Relaxed structures from a DFT study of these cases:
- F in place of one Ru atom in the top plane of the Ru(10-11) surface
- F in place of one Ru atom 0.3 Å below the Ru(10-11) surface
- F in place of one Ru atom 2.3 Å below the Ru(10-11) surface
- F in place of one Ru atom 4.4 Å below the Ru(10-11) surface

They can include metastable forms, forms that only their symmetry keeps from distorting, and reference structures, such as a clean host or a free molecule. Many lattices were held, and may come from another functional. Learned potentials proposed many of the starting structures, and made any amorphous part.

A slab (1 F and 59 Ru atoms), relaxed in rev-vdW-DF2 with the first 20 atoms held:
60
Lattice="8.3445 0 0 -2.6488 7.9129 0 0 0 24.1" pbc="T T F"
Ru 7.756 1.501 5.5
Ru 5.557 3.083 5.5
Ru 3.358 4.666 5.5
Ru 1.16 6.248 5.5
Ru -1.039 7.831 5.5
Ru 4.023 0.952 5.843
Ru 1.825 2.535 5.843
Ru -0.374 4.117 5.843
Ru 5.772 5.7 5.843
Ru 3.573 7.283 5.843
Ru 5.997 1.376 7.556
Ru 3.798 2.958 7.556
Ru 1.6 4.541 7.556
Ru -0.599 6.123 7.556
Ru 5.547 7.706 7.556
Ru 2.264 0.827 7.899
Ru 0.066 2.41 7.899
Ru 6.212 3.992 7.899
Ru 4.013 5.575 7.899
Ru 1.814 7.158 7.899
Ru 4.24 1.252 9.621
Ru 2.039 2.833 9.615
Ru -0.158 4.418 9.622
Ru 5.988 5.999 9.614
Ru 3.786 7.58 9.618
Ru 0.51 0.707 9.966
Ru 6.65 2.286 9.961
Ru 4.451 3.864 9.958
Ru 2.254 5.448 9.957
Ru 0.058 7.031 9.962
Ru 2.478 1.12 11.66
Ru 0.273 2.703 11.664
Ru 6.431 4.298 11.668
Ru 4.228 5.875 11.664
Ru 2.037 7.463 11.669
Ru 7.097 0.579 12.017
Ru 4.888 2.164 12.027
Ru 2.693 3.741 12.017
Ru 0.502 5.316 12.024
Ru -1.711 6.922 12.007
Ru 4.663 4.154 13.749
Ru 2.466 5.743 13.743
Ru 0.259 7.33 13.738
Ru 0.718 0.991 13.768
Ru 6.876 2.584 13.758
Ru 5.357 0.443 14.088
Ru 3.114 2.017 14.058
Ru 0.931 3.599 14.059
Ru -1.276 5.209 14.085
Ru 4.884 6.791 14.087
Ru 7.356 0.888 15.741
Ru 5.037 2.461 15.719
Ru 2.942 4.089 15.732
Ru 0.72 5.583 15.725
Ru -1.445 7.225 15.717
Ru 3.589 0.299 16.02
Ru 5.345 5.041 16.006
Ru 3.091 6.651 16.002
Ru -0.835 3.511 16.06
F -0.45 1.997 17.453

A slab (1 F and 59 Ru atoms), relaxed in rev-vdW-DF2 with the first 20 atoms held:
60
Lattice="8.3445 0 0 -2.6488 7.9129 0 0 0 24.1" pbc="T T F"
Ru 7.756 1.501 5.5
Ru 5.557 3.083 5.5
Ru 3.358 4.666 5.5
Ru 1.16 6.248 5.5
Ru -1.039 7.831 5.5
Ru 4.023 0.952 5.843
Ru 1.825 2.535 5.843
Ru -0.374 4.117 5.843
Ru 5.772 5.7 5.843
Ru 3.573 7.283 5.843
Ru 5.997 1.376 7.556
Ru 3.798 2.958 7.556
Ru 1.6 4.541 7.556
Ru -0.599 6.123 7.556
Ru 5.547 7.706 7.556
Ru 2.264 0.827 7.899
Ru 0.066 2.41 7.899
Ru 6.212 3.992 7.899
Ru 4.013 5.575 7.899
Ru 1.814 7.158 7.899
Ru 4.24 1.252 9.621
Ru 2.039 2.834 9.614
Ru -0.159 4.419 9.621
Ru 5.988 5.997 9.618
Ru 3.786 7.583 9.618
Ru 0.51 0.709 9.964
Ru 6.65 2.288 9.963
Ru 4.45 3.867 9.957
Ru 2.254 5.448 9.957
Ru 0.058 7.033 9.963
Ru 2.48 1.119 11.667
Ru 0.274 2.707 11.667
Ru 6.431 4.3 11.664
Ru 4.228 5.874 11.661
Ru 2.036 7.464 11.664
Ru 7.101 0.575 12.012
Ru 4.889 2.165 12.026
Ru 2.693 3.741 12.02
Ru 0.501 5.323 12.026
Ru -1.709 6.916 12.012
Ru 4.668 4.158 13.748
Ru 2.461 5.747 13.748
Ru 0.717 0.996 13.751
Ru 6.875 2.56 13.762
Ru 0.245 7.332 13.762
Ru 5.345 0.451 14.093
Ru 3.121 2.024 14.063
Ru 0.928 3.602 14.063
Ru -1.269 5.212 14.093
Ru 4.88 6.78 14.07
Ru 7.346 0.909 15.743
Ru 5.075 2.462 15.726
Ru 2.941 4.086 15.738
Ru 0.724 5.595 15.726
Ru -1.471 7.254 15.743
Ru 3.633 0.318 16.037
Ru -0.852 3.547 16.038
Ru 5.325 5.046 16
Ru 3.095 6.652 16
F 0.401 0.556 17.292

A slab (1 F and 59 Ru atoms), relaxed in rev-vdW-DF2 with the first 20 atoms held:
60
Lattice="8.3445 0 0 -2.6488 7.9129 0 0 0 24.1" pbc="T T F"
Ru 7.756 1.501 5.5
Ru 5.557 3.083 5.5
Ru 3.358 4.666 5.5
Ru 1.16 6.248 5.5
Ru -1.039 7.831 5.5
Ru 4.023 0.952 5.843
Ru 1.825 2.535 5.843
Ru -0.374 4.117 5.843
Ru 5.772 5.7 5.843
Ru 3.573 7.283 5.843
Ru 5.997 1.376 7.556
Ru 3.798 2.958 7.556
Ru 1.6 4.541 7.556
Ru -0.599 6.123 7.556
Ru 5.547 7.706 7.556
Ru 2.264 0.827 7.899
Ru 0.066 2.41 7.899
Ru 6.212 3.992 7.899
Ru 4.013 5.575 7.899
Ru 1.814 7.158 7.899
Ru 4.237 1.25 9.621
Ru 2.043 2.837 9.624
Ru -0.161 4.416 9.62
Ru 5.988 5.997 9.613
Ru 3.785 7.582 9.611
Ru 0.512 0.71 9.963
Ru 6.651 2.289 9.966
Ru 4.453 3.865 9.956
Ru 2.251 5.447 9.958
Ru 0.058 7.033 9.962
Ru 2.481 1.126 11.669
Ru 0.287 2.712 11.664
Ru 6.414 4.285 11.683
Ru 4.229 5.878 11.66
Ru 2.029 7.442 11.682
Ru 7.09 0.585 12
Ru 4.895 2.155 12.019
Ru 2.703 3.745 12.017
Ru 0.492 5.324 12.016
Ru -1.698 6.91 12.008
Ru 0.721 0.998 13.747
Ru 4.65 4.17 13.738
Ru 2.478 5.718 13.734
Ru 6.869 2.571 13.757
Ru 0.262 7.328 13.756
Ru 5.327 0.462 14.098
Ru 3.114 2.036 14.091
Ru 0.94 3.587 14.08
Ru -1.279 5.189 14.08
Ru 4.87 6.763 14.053
Ru 7.308 0.889 15.732
Ru 0.742 5.654 15.722
Ru -1.484 7.209 15.728
Ru 5.133 2.479 15.757
Ru 3.551 0.323 16.022
Ru 1.357 1.875 16.007
Ru -0.761 3.489 16.015
Ru 5.24 5.135 16.043
Ru 3.159 6.602 16.005
F 4.613 3.7 17.431

A slab (1 F and 59 Ru atoms), relaxed in rev-vdW-DF2 with the first 20 atoms held:
60
Lattice="8.3445 0 0 -2.6488 7.9129 0 0 0 24.1" pbc="T T F"
Ru 7.756 1.501 5.5
Ru 5.557 3.083 5.5
Ru 3.358 4.666 5.5
Ru 1.16 6.248 5.5
Ru -1.039 7.831 5.5
Ru 4.023 0.952 5.843
Ru 1.825 2.535 5.843
Ru -0.374 4.117 5.843
Ru 5.772 5.7 5.843
Ru 3.573 7.283 5.843
Ru 5.997 1.376 7.556
Ru 3.798 2.958 7.556
Ru 1.6 4.541 7.556
Ru -0.599 6.123 7.556
Ru 5.547 7.706 7.556
Ru 2.264 0.827 7.899
Ru 0.066 2.41 7.899
Ru 6.212 3.992 7.899
Ru 4.013 5.575 7.899
Ru 1.814 7.158 7.899
Ru 4.237 1.249 9.62
Ru 2.04 2.834 9.622
Ru -0.16 4.415 9.62
Ru 5.987 5.996 9.614
Ru 3.786 7.581 9.614
Ru 0.51 0.709 9.961
Ru 6.649 2.289 9.962
Ru 4.451 3.863 9.961
Ru 2.251 5.447 9.961
Ru 0.06 7.031 9.962
Ru 2.479 1.127 11.666
Ru 0.283 2.708 11.666
Ru 6.413 4.286 11.682
Ru 4.229 5.875 11.663
Ru 2.029 7.442 11.682
Ru 7.092 0.579 12.008
Ru 4.888 2.162 12.009
Ru 2.695 3.744 12.022
Ru 0.499 5.321 12.009
Ru -1.702 6.908 12.008
Ru 0.721 1 13.749
Ru 4.644 4.165 13.75
Ru 2.476 5.726 13.75
Ru 6.864 2.567 13.753
Ru 0.256 7.323 13.753
Ru 5.326 0.43 14.082
Ru 3.108 2.032 14.085
Ru 0.941 3.592 14.085
Ru -1.282 5.186 14.082
Ru 4.864 6.757 14.052
Ru 7.307 0.898 15.73
Ru 5.137 2.461 15.724
Ru 0.704 5.652 15.724
Ru -1.467 7.214 15.73
Ru 3.567 0.329 16.015
Ru 1.355 1.882 16.011
Ru -0.82 3.486 16.015
Ru 5.269 5.115 16.037
Ru 3.178 6.619 16.037
F 3.802 5.281 17.533

A slab (1 F and 59 Ru atoms), relaxed in rev-vdW-DF2 with the first 20 atoms held:
60
Lattice="8.3445 0 0 -2.6488 7.9129 0 0 0 24.1" pbc="T T F"
Ru 7.756 1.501 5.5
Ru 5.557 3.083 5.5
Ru 3.358 4.666 5.5
Ru 1.16 6.248 5.5
Ru -1.039 7.831 5.5
Ru 4.023 0.952 5.843
Ru 1.825 2.535 5.843
Ru -0.374 4.117 5.843
Ru 5.772 5.7 5.843
Ru 3.573 7.283 5.843
Ru 5.997 1.376 7.556
Ru 3.798 2.958 7.556
Ru 1.6 4.541 7.556
Ru -0.599 6.123 7.556
Ru 5.547 7.706 7.556
Ru 2.264 0.827 7.899
Ru 0.066 2.41 7.899
Ru 6.212 3.992 7.899
Ru 4.013 5.575 7.899
Ru 1.814 7.158 7.899
Ru 4.22 1.248 9.638
Ru 2.045 2.841 9.611
Ru -0.156 4.398 9.638
Ru 5.985 6 9.616
Ru 3.79 7.58 9.615
Ru 0.512 0.711 9.966
Ru 6.636 2.29 9.952
Ru 4.452 3.87 9.963
Ru 2.257 5.451 9.964
Ru 0.065 7.019 9.952
Ru 2.534 1.102 11.657
Ru 0.241 2.752 11.657
Ru 6.432 4.309 11.66
Ru 4.222 5.866 11.67
Ru 2.044 7.467 11.66
Ru 7.067 0.557 12.018
Ru 4.907 2.17 12.01
Ru 2.686 3.732 12.036
Ru 0.5 5.343 12.01
Ru -1.715 6.878 12.017
F 0.764 1.063 13.055
Ru 6.825 2.598 13.765
Ru 4.677 4.156 13.769
Ru 2.457 5.754 13.769
Ru 0.297 7.297 13.764
Ru 5.347 0.446 14.077
Ru 3.123 2.018 14.128
Ru 0.922 3.602 14.127
Ru -1.274 5.212 14.077
Ru 4.864 6.757 14.055
Ru 7.377 0.909 15.694
Ru 5.093 2.469 15.746
Ru 0.724 5.613 15.746
Ru -1.479 7.285 15.694
Ru 2.929 4.069 15.76
Ru 3.567 0.303 16.028
Ru 1.369 1.902 15.994
Ru -0.844 3.478 16.028
Ru 5.339 5.091 16.046
Ru 3.133 6.679 16.046

A slab (1 F and 59 Ru atoms), relaxed in rev-vdW-DF2 with the first 20 atoms held:
60
Lattice="8.3445 0 0 -2.6488 7.9129 0 0 0 24.1" pbc="T T F"
Ru 7.756 1.501 5.5
Ru 5.557 3.083 5.5
Ru 3.358 4.666 5.5
Ru 1.16 6.248 5.5
Ru -1.039 7.831 5.5
Ru 4.023 0.952 5.843
Ru 1.825 2.535 5.843
Ru -0.374 4.117 5.843
Ru 5.772 5.7 5.843
Ru 3.573 7.283 5.843
Ru 5.997 1.376 7.556
Ru 3.798 2.958 7.556
Ru 1.6 4.541 7.556
Ru -0.599 6.123 7.556
Ru 5.547 7.706 7.556
Ru 2.264 0.827 7.899
Ru 0.066 2.41 7.899
Ru 6.212 3.992 7.899
Ru 4.013 5.575 7.899
Ru 1.814 7.158 7.899
Ru 4.246 1.25 9.61
Ru 2.055 2.825 9.575
Ru -0.173 4.427 9.574
Ru 5.984 6.006 9.609
Ru 3.799 7.596 9.624
Ru 0.488 0.712 9.97
Ru 6.666 2.27 9.97
Ru 4.452 3.879 9.954
Ru 2.25 5.444 9.966
Ru 0.067 7.035 9.954
Ru 2.503 1.096 11.658
Ru 6.391 4.303 11.658
Ru 4.24 5.858 11.661
Ru 2.011 7.462 11.661
Ru 7.098 0.585 11.998
Ru 4.906 2.159 12.008
F 0.623 3.18 11.987
Ru 2.739 3.734 11.993
Ru 0.473 5.364 11.992
Ru -1.708 6.919 12.008
Ru 0.707 0.951 13.784
Ru 6.826 2.554 13.785
Ru 4.659 4.147 13.756
Ru 2.454 5.726 13.751
Ru 0.258 7.316 13.756
Ru 5.317 0.42 14.076
Ru 3.094 2.003 14.065
Ru -1.279 5.15 14.065
Ru 4.859 6.755 14.076
Ru 0.922 3.598 14.176
Ru 7.311 0.88 15.744
Ru 5.127 2.47 15.723
Ru -1.481 7.226 15.724
Ru 2.919 4.054 15.754
Ru 0.722 5.636 15.754
Ru 3.565 0.318 16.031
Ru 5.319 5.061 16.032
Ru 3.108 6.634 16.032
Ru 1.369 1.885 16.052
Ru -0.843 3.479 16.052

A slab (1 F and 59 Ru atoms), relaxed in rev-vdW-DF2 with the first 20 atoms held:
60
Lattice="8.3445 0 0 -2.6488 7.9129 0 0 0 24.1" pbc="T T F"
Ru 7.756 1.501 5.5
Ru 5.557 3.083 5.5
Ru 3.358 4.666 5.5
Ru 1.16 6.248 5.5
Ru -1.039 7.831 5.5
Ru 4.023 0.952 5.843
Ru 1.825 2.535 5.843
Ru -0.374 4.117 5.843
Ru 5.772 5.7 5.843
Ru 3.573 7.283 5.843
Ru 5.997 1.376 7.556
Ru 3.798 2.958 7.556
Ru 1.6 4.541 7.556
Ru -0.599 6.123 7.556
Ru 5.547 7.706 7.556
Ru 2.264 0.827 7.899
Ru 0.066 2.41 7.899
Ru 6.212 3.992 7.899
Ru 4.013 5.575 7.899
Ru 1.814 7.158 7.899
Ru 4.242 1.25 9.612
Ru 2.04 2.83 9.608
Ru -0.155 4.439 9.562
Ru 5.986 6.006 9.61
Ru 3.797 7.587 9.619
Ru 6.649 2.259 9.937
Ru 0.485 0.706 9.967
Ru 4.455 3.877 9.956
Ru 2.257 5.44 9.966
Ru 0.063 7.045 9.955
Ru 6.397 4.325 11.64
Ru 2.483 1.13 11.658
Ru 4.253 5.856 11.66
Ru 1.998 7.46 11.661
F -0.106 3.107 11.923
Ru 7.091 0.548 11.994
Ru 4.923 2.159 12.004
Ru 2.71 3.753 12.027
Ru 0.526 5.329 12.011
Ru -1.698 6.933 12.005
Ru 2.484 5.744 13.748
Ru 0.739 0.971 13.774
Ru 6.857 2.549 13.793
Ru 4.672 4.157 13.76
Ru 0.275 7.323 13.756
Ru 5.328 0.43 14.072
Ru 3.123 2.015 14.063
Ru 0.997 3.632 14.134
Ru -1.253 5.166 14.066
Ru 4.89 6.762 14.072
Ru 7.328 0.888 15.729
Ru 5.163 2.481 15.717
Ru -1.456 7.239 15.723
Ru 2.938 4.057 15.753
Ru 0.746 5.652 15.754
Ru 3.586 0.328 16.027
Ru 1.381 1.901 16.043
Ru -0.8 3.495 16.046
Ru 5.345 5.072 16.024
Ru 3.137 6.643 16.036
